Simulation summary

PdMnS2 [R-3m], (11-20) facet, film 9.3 angstroms in thickness by hybrid DFT (HSE06) => electron work function 5.24 eV
Al6Cu2Ru [P-3m1], (10-11) facet, film 9.9 angstroms in thickness by optB88-vdW => electron work function 4.12 eV
VTaSi [P4/nmm], (100) facet, film 8.8 angstroms in thickness by DFT (r2SCAN) => electron work function 4.37 eV
ordered Ca3Ga0.5Al0.5 [I4/mmm], (100) facet, film 5.2 angstroms in thickness by DFT (PBEsol) => electron work function 2.89 eV
Ga3ZnCa [I-4m2], (100) facet, film 8.3 angstroms in thickness by DFT (r2SCAN) => electron work function 3.93 eV
Fe2Co3Pt4 [C2/m], (001) surface, 15.0 Å film by DFT (LDA) => electron work function 4.54 eV
Ta3WMo2 [P4/mmm], (110) surface, 4.5 Å film by hybrid DFT (HSE06) => electron work function 4.65 eV
LaCrAs2, (11-20) film, about 8 Å thick (on the ordered crystal's own axes), with Pr for the outermost La by DFT (PBEsol) => electron work function 3.75 eV
TaZrC2 [P4/nmm], (101) facet, film 9.1 angstroms in thickness by hybrid DFT (HSE06) (remark: doubtful) => electron work function 3.94 eV
YbTl3, (111) film, about 8 Å thick, with Pt for the outermost Tl by DFT (r2SCAN) (remark: doubtful) => electron work function 3.81 eV
CuIrHfSc [F-43m], (110) facet, film 4.5 angstroms in thickness by DFT (PBEsol) => electron work function 3.66 eV
AlTa4Ge [I422], (100) facet, film 12.5 angstroms in thickness by DFT (r2SCAN) => electron work function 3.78 eV